HSE06 on r2SCAN geometries predicts that a hydroxyl's O at interstitial H (charge -1; with two electrons trapped on metals) in gallium zinc oxide (amorphous, 5 Ga per 1 Zn) (remark: such values missed their lab check; a learned potential made the glass; some sites may ionize in a larger cell; some sites aren't minima in HSE06; most sites include a lasting rearrangement of the glass) has a ¹⁷O NMR quadrupolar coupling magnitude abs(C_Q), averaged over 36 sites of 6.38 MHz, a minimum magnitude of the ¹⁷O quadrupolar coupling constant C_Q over 36 sites of 3.35 MHz, a maximum absolute nuclear quadrupole coupling constant C_Q of oxygen-17 among 36 sites of 8.10 MHz, a standard deviation (1σ) of the magnitude of the ¹⁷O quadrupolar coupling constant C_Q over 36 sites of 1.16 MHz, a ¹⁷O NQCC magnitude abs(C_Q), averaged over the 20 sites where it is bonded to 2 Ga of 6.68 MHz and a ¹⁷O C_Q magnitude (mean of the 6 sites with 2 Ga and 1 Zn neighbors) of 4.89 MHz.

HSE06 hybrid DFT gives the (Si_B–B_N) defect complex in hexagonal boron nitride (at the measured lattice, charge 0, spin 1/2, about Cs symmetry, nucleus: B with 2 N at 1.45 to 1.46 Å and 1 B at 1.61 Å, 1.61 Å from the atom with the most spin, mean of 2 alike) (remark: in a test radical the isotropic part was over 25% off the all-electron value) a boron-11 hyperfine tensor eigenvalue closest to zero of -14.0 MHz, a principal ¹¹B hyperfine coupling constant with the second-largest absolute value of -23.7 MHz, a ¹¹B principal hyperfine component Azz (largest in magnitude) of -24.8 MHz and a core spin-polarisation contribution to the ¹¹B Fermi contact term of -2.31 MHz.

r2SCAN+rVV10 gives the reaction Zn-O + H2 → Zn-H + H-O of one molecule with one Zn-O bond in Zn2SiO4 in non-crystalline form (one reaction site selected for a low transition state, bond length 3.4 Å, 3 O on the attacked Zn, 1 Si and 1 Zn on the leaving O, angles to that bond at O of 107° and 120°) (remark: a learned potential made the glass) a calculated band gap at Γ of the host cell before the molecule is added of 2.61 eV and a calculated Γ-point band gap of the supercell in the pre-reaction complex of 2.71 eV.

TASK predicts that N on O's site near the interface of SiO2 on Si(001) (Δz = 0.3 Å into Si from interface 2, site with coordination 2 (all Si)) (remark: one site in one model; one charge is only metastable; includes a wider rearrangement of the stack; its depth differs with its charge; the same calculation in HSE06 missed its lab check) has a (+1/0) charge transition level above the Si VBM of -0.65 eV.

harmonic transition-state theory on optB88-vdW//rev-vdW-DF2 gives the decomposition of surface-bound MoCl4 to surface-bound MoCl3 and Cl on Mo(321) with 12.6 coadsorbed NH per nm² (surface cell area 1.11 nm²) (remark: the same calculation in rev-vdW-DF2 missed its lab check on clean surfaces' barriers; it may split as it lands; may be too fast, as any rise to the separated fragments isn't counted) a 200 °C forward rate constant, log10(k/s⁻¹) of 2.2, a 300 °C forward rate constant, log10(k/s⁻¹) of 4.1 and a 400 °C forward rate constant, log10(k/s⁻¹) of 5.3.

r2SCAN meta-GGA predicts that an O atom (bonded to 4 Zn; 3.44 Å from the defect) at an O vacancy (charge +2; the missing O was bonded to 4 Zn; nearest metals Zn at 2.2 Å, Zn at 2.4 Å, Zn at 2.5 Å, Zn at 2.8 Å and Zn at 3.5 Å) in indium zinc oxide (amorphous, 1 In per 3 Zn) (remark: not checked against measurements; a learned potential made the glass; without the cell's charged background, about 0.2 eV higher per unit of positive charge; with the core hole its sign may differ) has an initial-state chemical shift of the O 1s binding energy from its mean in the defect-free film of -0.36 eV and an initial-state ΔBE(O 1s) vs. the same atom without the defect of 0.00 eV.

r2SCAN meta-GGA gives interstitial O in HfZrO4 (Pc) (net spin 1 μB at charge -1 and 0 μB at charge -2) (remark: one charge is never the lowest (negative U); such values missed their lab check) an effective mode energy in charge state -1, one-dimensional -1/-2 configuration coordinate of 28 meV, a relaxation energy in charge state -2, from the equilibrium geometry of charge state -1 of 1.61 eV, a S (q = -2, from the q = -1 geometry) of 42, an effective mode energy in charge state -2, one-dimensional -1/-2 configuration coordinate of 34 meV and an emission FWHM at 0 K for electron capture in charge state -1 of 0.60 eV.

harmonic transition-state theory on rev-vdW-DF2 predicts that the elementary step Si2H6* → SiH3SiH2* + H* on F-covered Rh(111) with 11.9 preadsorbed F atoms per nm² (surface cell area 1.01 nm²) (remark: this method missed its lab check on clean surfaces' barriers; the saddle has no imaginary mode on a rigid slab; may be too fast, as any rise to the separated fragments isn't counted; a reactant or product has no intact minimum) has a log10 of the reactive sticking coefficient at 300 °C, neglecting site blocking by the layer of 0.0.